DFT results

compound; symmetry; case; functional; calculated smallest direct gap [eV]
(010)-oriented Al2GaP3 surface; Imm2; thickness t = 5.8 Å; DFT (LDA); 0.646